Simulation summary

Al₂O₇Zr₂ (C2/m), P = 8 GPa; r²SCAN; cell volume per atom: 11.6 Å³ per atom
NaLiTa2O6 (R3); MACE-MPA-0 (machine-learned potential) (remark: without LO-TO splitting); highest Γ-point phonon frequency: 917 cm-1
wurtzite aluminum nitride (P6₃mc), -1% uniaxial strain parallel to [0001]; GGA-PBEsol; effective mass of electrons: 0.30 m_0
AgAuSb₂ (Cmmm); DFT-LDA; largest Sb–ligand distance in the first coordination shell: 3.215 Å